Formula; Space group; Functional; Energy spacing of the two uppermost valence bands [eV]
CsNa2PS4; #121; r2SCAN+rVV10; 0.00